Simulation summary

We ran DFT (PBEsol) on TiZn₂Ir (P4/mmm) (remark: doubtful: the cell and its end members may not have kept one structure) and found that its energy of mixing ΔE_mix (reference states: TiIr₃ and TiZn₃, both in space group Pm-3m) is 10.72 meV atom⁻¹.